DFT results

compound	space group	system	theory	mean distance from N to 2 O neighbours (for the defect's N) [Å]
monoclinic HfO2	P21/c	N on O's site next to Sr on Hf's site, charge +3, at a 3-fold site of O, C1 symmetry	PBEsol at r²SCAN's lattice	1.273